Computed values

Calculations on SrAlP (space group Pnma) with r2SCAN meta-GGA yield a Bader partial charge averaged over Sr sites of 1.41 e, a Bader partial charge averaged over Al sites of 0.72 e and a Bader partial charge averaged over P sites of -2.13 e.
Calculations on CaHI (space group P4/nmm) with r2SCAN+rVV10 yield a bulk modulus K of 25 GPa.